Computed values

1. Sr2PdNi3Sn4 in P-4m2, neutral Sr vacancy, 30-atom cell: LDA DOS within ~0.4 eV of E$_{F}$ 0.639 states/eV per atom